First-principles data

crystal, space group, system, method, remark, result
a-SiO2 (4.1 OH/nm²), -, "reaction [C4H9O3P]H* + MoF6 → [C4H9O3P]MoF5* + HF at a full inhibitor layer of butylphosphonic acid (bound by BuPO3H2 + OH* → PC4H10O3* + H2O; 3.4 per nm²), less one molecule per cell,, surface cell area 1.45 nm², p = 10 Pa", transition-state theory on r2SCAN+rVV10, "not checked against measurements; a higher saddle may lie on the way; from a constrained structure, not a true saddle; one patch of a glass that a learned potential made; the products lie above the transition state; the slab has a lower form; the top may be a constrained point on the way into the layer; with estimated vibrations", "Arrhenius activation energy of the reaction from the adsorbed state at 400 °C 0.91 eV; log₁₀ of the Arrhenius prefactor for the surface reaction starting from the adsorbed state, in s⁻¹, at 400 °C 13.2; base-10 logarithm of the unimolecular rate constant from the adsorbed state in s⁻¹ at 400 °C 6.4; log10 of the reaction probability per surface collision at 400 °C -4.1"
surface reaction HCl(ads) → Cl(ads) + H(ads) on Si-terminated C49-phase TiSi2(021) (a < c < b setting), -, -, rev-vdW-DF2, not checked against measurements, "energy change of the surface reaction, each species adsorbed on its own -1.66 eV"
IrSi, Pnma, 0.2 at.% excess Ir, PBEsol + dilute-defect thermodynamics, "the same calculation in r2SCAN missed its lab check on diffusion in compounds; the perfect crystal would probably distort at 0 K; a lower path may exist; the crystal distorts easily, so it may depend on the cell; may not be converged with the cell's size", "sum of effective vacancy formation and migration energies for Ir vacancy diffusion along b at 300 °C 5.77 eV; total effective activation energy Q_b for diffusion parallel to the b axis by the Si antisite/vacancy defect pair at 300 °C, sum of formation and migration terms 10.18 eV; effective activation energy for divacancy-mediated diffusion along the b axis at 300 °C (formation + migration) 4.77 eV"
"NO on Ni-terminated δ-Ni2Si(100), axes b < a < c", -, -, RPBE//rev-vdW-DF2, the same calculation in rev-vdW-DF2 missed its lab check, "binding energy to the surface (negative if bound) -1.77 eV; ΔE_f (vs. NH3(g), H2O(g), H2(g)) 2.33 eV"
bare Cu(111), -, "reaction hexyne → C6H9* + H* (by C-H scission; hexyne = 3-hexyne), 0.88 nm² cell, gas at 10 Pa", transition-state theory on rev-vdW-DF2//r2SCAN+rVV10, this method missed its lab check on sticking probabilities; assumes that the H is carried off, "log10 of the site-normalized net reaction rate in s⁻¹ at 150 °C, with competing channels neglected 1.0; log10 of the site-normalized net reaction rate in s⁻¹ at 250 °C, with competing channels neglected 2.4; log10 of the site-normalized net reaction rate in s⁻¹ at 350 °C, with competing channels neglected 1.9; log10 of the site-normalized net reaction rate in s⁻¹ at 450 °C, with competing channels neglected 1.6"
c-indium oxide, -, "tellurium dopant on an oxygen site (Te_O), charge +2, atom: O with 1 Te at 1.97 Å and 3 In at 2.24 to 2.40 Å, 2.0 Å from the defect", HSE06 ΔSCF on r2SCAN geometries, such values missed their lab check, O 1s core-level binding energy shift from the defect-free crystal 1.89 eV
"atomic H adsorbed on hydroxylated α-Al2O3(0001), with 5.1 terminal OH and 5.1 bridging OH per nm²", -, adsorbate loading of 0.73 per nm², RPBE-D3//r2SCAN+rVV10, not checked against measurements, ΔE_ads (negative means binding) -0.15 eV; adsorption energy relative to ½ H2 2.14 eV
AlN(0001) slab with a mixed top termination of 75% Al–NH2 and 25% Al–NH3, -, "C atom (in C4HF5; bonded to 2 F and C) of reacted hexafluorobutadiene (split into C4HF5 (with H from the slab, on N) and F (with no bond to the surface)), coverage = 1.00/nm2", r2SCAN on r2SCAN+rVV10 geometries, the slab has an unscreened polarization field; other products may be lower, "C Bader charge (ground state) 0.94 e; Q_Bader of C (final state, incl. core-hole charge) 0.24 e; increase in the adsorbate's Bader electron population with the core hole (an overestimate of the charge transfer) 0.30"